| Compound | Space group | System | Theory | Remark | Result | expt. |
|---|---|---|---|---|---|---|
| Ta2AlC MAX phase | P63/mmc | Zr substituting for Ta, 2.78% Zr | DFT (PBEsol) | - | density of states within about 0.4 eV of the Fermi level 0.307 states/eV per atom | - |
| Rb2TeBrCl3I2 | No. 8 | - | PET-MAD-S 1.6 (machine-learned potential) | - | shear modulus (Hill average) 4.43 GPa; Young's modulus (Hill average) 11.54 GPa; highest zone-centre vibration of the computed cell 250.7 cm⁻¹; energy of mixing from Rb2TeBr4I2 and Rb2TeCl4I2 in the I4/m structure 1.019 meV/atom; Poisson's ratio (Hill average) 0.302; longitudinal speed of sound in a polycrystal 2.055 km/s | - |
| Mg2Si2PAs3 | No. 5 | Na incorporated on the Mg sublattice (NaMg), on 1 of 8 sublattice sites | DFT (PBEsol) | - | net spin moment of the cell 1 μB; largest spin moment on one atom 0.205 μB | - |
| HfIrRh2 | No. 123 | neutral interstitial O (O_i), 32-atom simulation cell | SG4 | - | density of states within about 0.4 eV of the Fermi level 0.782 states/eV per atom | - |
| mullite-type Bi2Al4O9 | - | Ti incorporated on the Bi sublattice (TiBi), on 1 of 4 sublattice sites | HSE06 hybrid DFT | - | substitution energy -3.5 eV | - |
| Ni4Ga3Ge | No. 146 | neutral interstitial N (N_i), 32 atoms per supercell, pure elements as reference | PET-MAD-S 1.6 (machine-learned potential) | - | defect formation energy 2.4 eV | - |
| RbMoBr6 | No. 166 | - | r2SCAN meta-GGA | - | largest spin moment on one atom 0.952 μB | - |
| Ni3C | No. 182 | - | DFT (PBEsol) | - | volume 9 Å³ per atom | - |
| Ba2Zn2PAsO(010) surface | No. 8 | 6.1 Å thick film | GAM | - | electron affinity 2.9 eV | - |
| Mg3Gd(110) surface | No. 225 | 5.1 Å thick film | optB86b-vdW+U+SOC | not the ground state | density of states within about 0.2 eV of the Fermi level 0.891 states/eV per atom; largest spin moment on one atom 6.975 μB; largest orbital moment on one atom, in size 0.020 μB | - |
| Ag3AsS4 | No. 31 | Ta incorporated on the Ag sublattice (TaAg) (site 2 of 2), on 1 of 12 sublattice sites | HSE06 hybrid DFT | - | calculated widest gap near the Fermi level 0.812 eV; calculated gap between filled and empty levels 0.665 eV | - |
| La2Pt4AlSi3 | No. 21 | neutral Pt vacancy (VPt) (site 3 of 3), 30 atoms per supercell, pure elements as reference | DFT (PBEsol) | - | defect formation energy 3.3 eV | - |
| Sc4HfN4 | R-3m | - | HSE06 hybrid DFT | - | calculated band gap 0.0 eV | - |
| InAl2P3 | No. 156 | neutral Al vacancy (VAl) (site 2 of 4), 48 atoms per supercell, pure elements as reference | DFT (PBEsol) | - | defect formation energy 4.8 eV | - |
| Hf2TiPt2Ni2As4 | Pm | Co substituting for Ni (9-fold site), 1 in 6 | r2SCAN meta-GGA | - | density of states within about 0.4 eV of the Fermi level 0.328 states/eV per atom | - |
| HfFeNiSi2(100) surface | No. 119 | 5.5 Å thick film | DFT (PBEsol) | - | density of states within about 0.2 eV of the Fermi level 0.753 states/eV per atom; spin polarisation near the Fermi level 14.53 %; largest spin moment on one atom 1.114 μB | - |
| tau-MnAl | No. 123 | Zn incorporated on the Mn sublattice (ZnMn), on 1 of 16 sublattice sites | r2SCAN meta-GGA | - | density of states within about 0.4 eV of the Fermi level 0.511 states/eV per atom; spin polarisation near the Fermi level -32.90 %; net spin moment of the cell 40.51 μB; largest spin moment on one atom 3.012 μB | - |
| Sr2Rh4CuSb3 | No. 115 | neutral interstitial Kr (Kr_i), 30-atom simulation cell | HISS | - | density of states within about 0.4 eV of the Fermi level 0.454 states/eV per atom | - |
| BaIrPdO6(11-20) surface | No. 149 | 10.5 Å thick film | HSE06 hybrid DFT | doubtful | calculated smallest direct gap 0.939 eV | - |
| HfMoSb4(010) surface | No. 8 | 3.6 Å thick film | r2SCAN meta-GGA | - | mean distance to the nearest neighbour 2.685 Å; distance between the film's outermost nuclei 3.671 Å; shortest distance between two atoms 2.598 Å | - |
| CoNi3Pt4 | No. 139 | - | DFT (PBEsol) | - | net moment 0.7 μB per atom | - |
| MgPd2(001) surface | No. 62 | 16.2 Å thick film | DFT (PBEsol) | - | density of states within about 0.2 eV of the Fermi level 0.455 states/eV per atom | - |
| TlSbSe2 | P1 | - | HSE06 hybrid DFT | - | calculated widest gap near the Fermi level 0.801 eV; calculated gap between filled and empty levels 0.801 eV | TlSbSe2 (monoclinic, P21): band gap 0.82 eV (single crystal) |
| TaPd3 | No. 11 | - | HISS | - | calculated band gap 0.0 eV | - |